Simulation summary

- orthorhombic Cl3 Cs1 Zn1 (Amm2, No. 38): r²SCAN theoretical density 3.49 g/cm³, energy above the convex hull of competing phases 24 meV per atom, crystal binding energy relative to isolated atoms 2.99 eV/atom
- monoclinic Cl1 Cu1 Se1 Te1 (P2₁/c, No. 14): r²SCAN+rVV10 theoretical density 5.08 g/cm³, energy above the convex hull of competing phases -23 meV per atom, crystal binding energy relative to isolated atoms 3.06 eV/atom
- rhombohedral Mg1 O3 Zr1 (R-3, No. 148): r²SCAN theoretical density 4.68 g/cm³, energy above the convex hull of competing phases 70 meV per atom, crystal binding energy relative to isolated atoms 6.55 eV/atom
- Tl3(BH4)Br2 (P3m1): r²SCAN theoretical density 5.76 g/cm³, energy above the convex hull of competing phases 6 meV per atom, crystal binding energy relative to isolated atoms 2.88 eV/atom
- monoclinic O1 Sn1 (C2/c, No. 15): optB86b-vdW theoretical density 5.28 g/cm³, energy above the convex hull of competing phases 48 meV per atom [experimental value: O1 Sn1 (tetragonal, P4/nmm): density 6.446 g/cm³ (273 K)]
- rhombohedral K1 Na1 O3 Te1 (R3, No. 146): r²SCAN+rVV10 theoretical density 3.83 g/cm³, energy above the convex hull of competing phases 64 meV per atom, crystal binding energy relative to isolated atoms 3.79 eV/atom
- K2GeF6 (P-3m1): r²SCAN theoretical density 3.50 g/cm³, crystal binding energy relative to isolated atoms 4.21 eV/atom [experimental value: density 3.32 g/cm³]
- rhombohedral Au1 Sb1 Sn1 (R3m, No. 160): r²SCAN theoretical density 9.57 g/cm³, crystal binding energy relative to isolated atoms 3.15 eV/atom, total density of states (TDOS) at EF 0.383 per eV per atom
- tetragonal Cd7 P1 Sr1 (I4mm, No. 107): r²SCAN theoretical density 7.26 g/cm³, energy above the convex hull of competing phases 99 meV per atom, crystal binding energy relative to isolated atoms 1.63 eV/atom, total density of states (TDOS) at EF 0.25 per eV per atom
- orthorhombic K1 Li2 Sb1 (Pmmn, No. 59): r²SCAN+rVV10 theoretical density 2.68 g/cm³, energy above the convex hull of competing phases -17 meV per atom, crystal binding energy relative to isolated atoms 2.43 eV/atom
- alpha-Cd₃TeO₆: r²SCAN theoretical density 7.42 g/cm³, energy above the convex hull of competing phases 10 meV per atom, crystal binding energy relative to isolated atoms 3.56 eV/atom
- MgVPt (F-43m): GGA-PBE theoretical density 7.97 g/cm³, energy above the convex hull of competing phases 450 meV per atom, crystal binding energy relative to isolated atoms 4.31 eV/atom, total density of states (TDOS) at EF 0.84 per eV per atom
- hexagonal B1 Be1 Li1 O3 (P6₃/m, No. 176): r²SCAN theoretical density 2.45 g/cm³, crystal binding energy relative to isolated atoms 5.98 eV/atom
- rhombohedral C2 Cl2 Nb4 P1 (R3m, No. 160): r²SCAN+rVV10 theoretical density 6.09 g/cm³, crystal binding energy relative to isolated atoms 6.46 eV/atom, total density of states (TDOS) at EF 0.34 per eV per atom
- tetragonal O5 V2 (P4, No. 75), spin-paired calculation: r²SCAN theoretical density 3.37 g/cm³, crystal binding energy relative to isolated atoms 5.82 eV/atom [experimental value: O5 V2 (Pmmn): density 3.357 g/cm³, cohesive energy 5.56 eV per atom]
- orthorhombic La1 Sn2 (Cmmm, No. 65): r²SCAN theoretical density 7.01 g/cm³, energy above the convex hull of competing phases 15 meV per atom, crystal binding energy relative to isolated atoms 4.20 eV/atom, total density of states (TDOS) at EF 0.44 per eV per atom
- Ca2InNbO6 (P21/c): r²SCAN theoretical density 5.11 g/cm³, energy above the convex hull of competing phases -7 meV per atom, crystal binding energy relative to isolated atoms 5.91 eV/atom
- orthorhombic Nb1 W1 (Cmme, No. 67): r²SCAN theoretical density 13.66 g/cm³, energy above the convex hull of competing phases 27 meV per atom, crystal binding energy relative to isolated atoms 7.23 eV/atom, total density of states (TDOS) at EF 0.60 per eV per atom
- Sc4N3H (Pm-3m): r²SCAN theoretical density 4.07 g/cm³, energy above the convex hull of competing phases 143 meV per atom, crystal binding energy relative to isolated atoms 5.75 eV/atom, total density of states (TDOS) at EF 0.45 per eV per atom
- rhombohedral Cr₂S₃: r²SCAN theoretical density 3.86 g/cm³, energy above the convex hull of competing phases -55 meV per atom, crystal binding energy relative to isolated atoms 4.21 eV/atom [experimental value: density 3.77 g/cm³ (rhombohedral); Cr2S3 (phase not stated): cohesive energy 4.05 eV per atom (heats of formation)]
- tetragonal Br4 K2 Pt1 (P4/mmm, No. 123): rev-vdW-DF2 theoretical density 4.27 g/cm³, energy above the convex hull of competing phases 40 meV per atom
- Ag2SrGeS4 (I222): r²SCAN theoretical density 4.63 g/cm³, energy above the convex hull of competing phases -26 meV per atom, crystal binding energy relative to isolated atoms 3.79 eV/atom [experimental value: Ag2SrGeS4 (tetragonal, I-42m): density 4.688 g/cm³ (calculated from X-ray cell)]
- monoclinic Cd1 Cs4 P2 (C2/m, No. 12): r²SCAN+rVV10 theoretical density 3.84 g/cm³, energy above the convex hull of competing phases 60 meV per atom, crystal binding energy relative to isolated atoms 2.06 eV/atom
- K2MgMo2O8·2H2O (P-1): r²SCAN+rVV10 theoretical density 3.12 g/cm³, energy above the convex hull of competing phases -14 meV per atom, crystal binding energy relative to isolated atoms 4.82 eV/atom [experimental value: K2Mg(MoO4)2(H2O)2 (triclinic, P-1): density 3.037 g/cm³ (X-ray density, X-ray powder diffraction)]